r2SCAN ΔSCF predicts that an N atom (bonded to 4 Ti at 2.05 to 2.10 Å and 1 La at 2.52 Å; bonded to the added La; in the electrode's outer plane) at La on Ti's site (1.0 Å outside the electrode's outer plane) in a stack of monoclinic HfO2(010) between TiN(001) electrodes (remark: atoms' shifts narrowly missed their lab check; one small model of the interface; the stack has a lower, rebuilt form; includes a wider rearrangement of the stack) has a N 1s BE (vs. EF, calibrated to one measured line) of 396.38 eV and a N 1s BE shift vs. the mean BE inside the defect-free electrode of -0.65 eV.
RPBE ΔSCF on r2SCAN+rVV10 geometries predicts that an N atom (bonded to 3 C, and to Co of the surface) of intact adsorbed NMe3 on clean (0001) surface of cobalt (at a coverage of 1.19/nm²) (remark: its lab check passed, but had no case like this) has a N 1s core-level binding energy relative to EF (calibrated against one experimental peak) of 400.02 eV.
r2SCAN ΔSCF predicts that an N atom (bonded to 2 Ti at 2.10 to 2.16 Å and 3 Zr at 2.16 to 2.26 Å; 2.4 Å from the defect's centre; 1.3 Å outside the electrode's outer plane that the polarization points towards) at a Ti vacancy (in the electrode's outer plane that the polarization points towards) in a stack of orthorhombic Hf0.5Zr0.5O2 sandwiched between two TiN(111) electrodes (remark: atoms' shifts narrowly missed their lab check; one small model of the interface; atoms move off their sites; the stack's own moments are left out) has a N 1s BE (vs. EF, calibrated to one measured line) of 396.96 eV and a N 1s BE shift vs. the mean BE inside the defect-free electrode of -0.11 eV.
PBEsol ΔSCF on r2SCAN+rVV10 geometries gives an N atom (in C6H18N3Si; bonded to 2 C and Si, and to Ta of the surface; one of 2 alike) of reacted SiH(NMe2)3 (split into C6H18N3Si (on Ta) and H (on Ta)) on bare Ta(110) (coverage 0.81 per nm²) (remark: its lab check passed, but had no case like this; other products may be lower) a N 1s core-level binding energy relative to EF (calibrated against one experimental peak) of 399.22 eV.
PBEsol ΔSCF on r2SCAN+rVV10 geometries gives a surface N atom (bonded to 4 Al; 0.1 Å below the adsorbate-free surface's top heavy atom) beside reacted F2 (split into 2 × F (on Al)) on pristine AlN (10-10) facet (at a coverage of 1.08/nm²) (remark: its lab check passed, but had no case like this; other products may be lower) a N 1s BE (vs. E_vac of the adsorbate-free surface, one-point calibration to experiment) of 401.28 eV and a N 1s chemical shift referenced to the substrate's own N 1s line of -0.07 eV.
r2SCAN ΔSCF on r2SCAN+rVV10 geometries gives an N atom (bonded to 2 C and Hf, and to Ga of the surface; N-C 1.47 to 1.48 Å, N-Hf 2.51 Å, N-surface Ga 1.94 Å; one of 2 alike) of intact adsorbed HfCp(NMe2)3 on bare β-Ga2O3(010) (coverage 0.73 per nm²) (remark: its lab check passed, but had no case like this; the surface is metastable, as it has a lower form; partly dissociated, with a bond stretched by over 18%; a bond of the surface opens) a N 1s BE (vs. E_vac of the adsorbate-free surface, one-point calibration to experiment) of 404.40 eV.
HSE06 ΔSCF on r2SCAN+rVV10 geometries gives an N atom (in C5H16NSi2; bonded to H and 2 Si, and to Si of the surface; donating an H bond to N) of reacted SiMe3(NHSiMe3) (split into C5H16NSi2 (on N and Si) and CH3 (on Si)) on pristine (0001) facet of β-phase Si3N4 (at a coverage of 0.67/nm²) (remark: its lab check passed, but had no case like this; the surface is metastable, as it has a lower form; other products may be lower) a N 1s BE (vs. E_vac of the adsorbate-free surface, one-point calibration to experiment) of 404.58 eV and a N 1s chemical shift referenced to the substrate's own N 1s line of 1.92 eV.
PBEsol ΔSCF on r2SCAN+rVV10 geometries predicts that an N atom (bonded to 2 C and Mo, and to Al of the surface) of intact adsorbed Mo(NtBu)2(NMe2)2 on amorphous Al2O3 surface at a coverage of 7.2 OH per nm² (at a coverage of 0.45/nm²) (remark: its lab check passed, but had no case like this; one small patch, and a learned potential made the glass; the surface is metastable, as it has a lower form; at best metastable, as a reacted form is lower; a bond of the surface opens) has a N 1s BE (vs. E_vac of the adsorbate-free surface, one-point calibration to experiment) of 404.12 eV.
PBEsol ΔSCF on r2SCAN+rVV10 geometries predicts that an N atom (in C6H18HfN3; bonded to 2 C and Hf; one of 2 alike) of the adsorbed product of the step Hf(NMe2)4 → Hf(NMe2)3* + NMe2* on clean (111) surface of platinum (at a coverage of 0.94/nm²) (remark: its lab check passed, but had no case like this; the program warned about the relaxation's electronic state; the product may have lower forms) has a N 1s core-level binding energy relative to EF (calibrated against one experimental peak) of 397.69 eV.
r2SCAN ΔSCF on r2SCAN+rVV10 geometries gives an N atom (in C4H13N2Si; bonded to 2 C and Si, and to In of the surface) of the adsorbed product of the step O-H* + SiH(NMe2)3 → O-SiH(NMe2)2* + HNMe2 on surface-hydroxylated bixbyite-structured In2O3(111) bearing 3.4 bridge-bonded OH per nm² (at a coverage of 0.56/nm²) (remark: its lab check passed, but had no case like this; the product may have lower forms) a N 1s BE (vs. E_vac of the adsorbate-free surface, one-point calibration to experiment) of 403.45 eV.
PBEsol ΔSCF on r2SCAN+rVV10 geometries predicts that an N atom (bonded to 2 C and Hf) of intact adsorbed HfCp(NMe2)3 on amorphous HfO2 surface at a coverage of 6.7 F atoms per nm² (at a coverage of 0.84/nm²) (remark: its lab check passed, but had no case like this; one small patch, and a learned potential made the glass; the surface is metastable, as it has a lower form) has a N 1s BE (vs. E_vac of the adsorbate-free surface, one-point calibration to experiment) of 403.82 eV.
r2SCAN ΔSCF on r2SCAN+rVV10 geometries gives a surface N atom (bonded to 2 H and 3 Ti; donating 2 H bonds to N; 0.2 Å above the adsorbate-free surface's top heavy atom) beside adsorbed atomic H on (111) face of TiN with NH filling all positions of the missing next nitrogen layer (at a coverage of 1.08/nm²) (remark: its lab check passed, but had no case like this; an idealized termination; the hole is probably overscreened in this small cell) a N 1s core-level binding energy relative to EF (calibrated against one experimental peak) of 398.40 eV, a N 1s chemical shift referenced to the substrate's own N 1s line of 1.18 eV and a N 1s final-state shift vs. the substrate line of 1.24 eV.
r2SCAN ΔSCF on r2SCAN+rVV10 geometries gives an N atom (bonded to 2 C and Hf, and to Ti of the surface; one of 2 alike) of intact adsorbed Hf(NEtMe)4 on clean C54-TiSi2(001) (at a coverage of 0.64/nm²) (remark: its lab check passed, but had no case like this; the thin slab distorts; the surface is metastable, as it has a lower form) a N 1s core-level binding energy relative to EF (calibrated against one experimental peak) of 398.31 eV.
HSE06 ΔSCF on r2SCAN+rVV10 geometries gives an N atom (bonded to 2 C and Zr, and to Zr of the surface; one of 3 alike) of intact adsorbed ZrCp(NMe2)3 on clean monoclinic ZrO2(-111) slab (at a coverage of 0.75/nm²) (remark: its lab check passed, but had no case like this) a N 1s BE (vs. E_vac of the adsorbate-free surface, one-point calibration to experiment) of 403.37 eV.
r2SCAN ΔSCF on r2SCAN+rVV10 geometries gives an N atom (in C9H24N3O3Zr; bonded to 2 C and Zr; one of 3 alike) of the adsorbed product of the step O-Zr(NEtMe)3* + O3 → O-Zr(NEtMe)2(NMeCHMe-OOOH)* (earlier: Zr(NEtMe)4 binds at O-H and loses NEtMe as HNEtMe) on α-cristobalite SiO2(101) with 4.9 single silanols per nm² (coverage 0.61 per nm²) (remark: its lab check passed, but had no case like this; the product may have lower forms) a N 1s BE (vs. E_vac of the adsorbate-free surface, one-point calibration to experiment) of 402.81 eV.
r2SCAN ΔSCF on r2SCAN+rVV10 geometries predicts that an N atom (in C6H18N3Sn; bonded to 2 C and Sn, and to Zn of the surface; one of 2 alike) of the adsorbed product of the step Sn(NMe2)4 → Sn(NMe2)3* + NMe2* on pristine wurtzite ZnO(10-10) (at a coverage of 0.75/nm²) (remark: its lab check passed, but had no case like this; the product may have lower forms) has a N 1s BE (vs. E_vac of the adsorbate-free surface, one-point calibration to experiment) of 404.04 eV.
RPBE ΔSCF on r2SCAN+rVV10 geometries predicts that an N atom (bonded to 4 Al of the surface) of reacted NF3 (split into N (on Al) and 3 × F (on Al)) on clean (111) surface of aluminum (at a coverage of 0.91/nm²) (remark: its lab check passed, but had no case like this; other products may be lower) has a N 1s core-level binding energy relative to EF (calibrated against one experimental peak) of 396.48 eV.
PBEsol ΔSCF on r2SCAN+rVV10 geometries predicts that an N atom (in C6H17N2OZr; bonded to 2 C and Zr; one of 2 alike) of the adsorbed product of the step O-Zr(NEtMe)3* + H2O → O-Zr(NEtMe)2(OH)* + HNEtMe (earlier: Zr(NEtMe)4 binds at O-H and loses NEtMe as HNEtMe) on (0001)-oriented hexagonal La2O3 with a hydroxylated surface carrying 10.0 OH sites per nm² (at a coverage of 0.83/nm²) (remark: its lab check passed, but had no case like this; one of several forms of this termination; the surface is metastable, as it has a lower form; the product may have lower forms; a little less sure, as it converged slowly) has a N 1s BE (vs. E_vac of the adsorbate-free surface, one-point calibration to experiment) of 401.24 eV.
r2SCAN ΔSCF on r2SCAN+rVV10 geometries gives an N atom (in C8H26N4Zr; bonded to H, 2 C and Zr; donating an H bond to O; one of 2 alike) of reacted Zr(NMe2)4 (turned into C8H26N4Zr (with H2 from the slab, on O)) on OH-terminated anatase TiO2(001) (4.7 terminal OH nm⁻²) (at a coverage of 0.78/nm²) (remark: its lab check passed, but had no case like this; the real surface's full reconstruction is left out; other products may be lower) a N 1s BE (vs. E_vac of the adsorbate-free surface, one-point calibration to experiment) of 404.98 eV.
PBEsol ΔSCF on r2SCAN+rVV10 geometries predicts that an N atom (in C4H13N2OTi; bonded to 2 C and Ti, and to Ta of the surface) of the adsorbed product of the step O-Ti(NMe2)3* + H2O → O-Ti(NMe2)2(OH)* + HNMe2 (earlier: Ti(NMe2)4 binds at O-H and loses NMe2 as HNMe2) on amorphous Ta2O5 with 4.7 OH per nm² (coverage 0.79 per nm²) (remark: its lab check passed, but had no case like this; one small patch, and a learned potential made the glass; the surface is metastable, as it has a lower form; the product may have lower forms) has a N 1s BE (vs. E_vac of the adsorbate-free surface, one-point calibration to experiment) of 402.72 eV.
RPBE ΔSCF on r2SCAN+rVV10 geometries gives an N atom (bonded to 2 C and Hf, and to Ta of the surface; N-C 1.47 Å, N-Hf 2.12 Å, N-surface Ta 2.35 Å) of intact adsorbed Hf(NMe2)4 on distorted, bare (100) slab of cubic TaN (at a coverage of 0.65/nm²) (remark: its lab check passed, but had no case like this; the thin slab distorts; the surface is metastable, as it has a lower form; the slab is probably too thin, so it may be 0.4 eV off; the hole is probably overscreened in this small cell) a N 1s core-level binding energy relative to EF (calibrated against one experimental peak) of 399.88 eV and a N 1s chemical shift referenced to the substrate's own N 1s line of 1.43 eV.
HSE06 ΔSCF on r2SCAN+rVV10 geometries gives an N atom (bonded to 2 H and C) of intact adsorbed aniline on bare silicon (111) in the adatom and rest-atom (2×2) reconstruction (at a coverage of 0.65/nm²) (remark: the real surface's full reconstruction is left out) a N 1s BE (vs. E_vac of the adsorbate-free surface, one-point calibration to experiment) of 404.14 eV.
PBEsol ΔSCF on r2SCAN+rVV10 geometries predicts that an N atom (in C9H17N2Zr; bonded to 2 C and Zr, and to Ge of the surface) of the adsorbed product of the step ZrCp(NMe2)3 → Zr(C5H5)(NMe2)2* + NMe2* on unpassivated germanium (100) in the p(2×2) tilted-dimer structure (at a coverage of 0.78/nm²) (remark: its lab check passed, but had no case like this; the product may have lower forms) has a N 1s BE (vs. E_vac of the adsorbate-free surface, one-point calibration to experiment) of 403.83 eV.
PBEsol ΔSCF on r2SCAN+rVV10 geometries gives an N atom (in C2H6N; bonded to 2 C, and to In of the surface) of the adsorbed product of the step Hf(NMe2)4 → Hf(NMe2)3* + NMe2* on pristine InAs (110) facet (at a coverage of 0.64/nm²) (remark: its lab check passed, but had no case like this; the product may have lower forms) a N 1s BE (vs. E_vac of the adsorbate-free surface, one-point calibration to experiment) of 401.82 eV.